Computed values

With PBEsol, we obtain for NaLiMgZrSe4 [P2/m] a mean distance from Na to its 6 nearest neighbours of 2.868 Å and a mean distance from Li to its 6 nearest neighbours of 2.858 Å.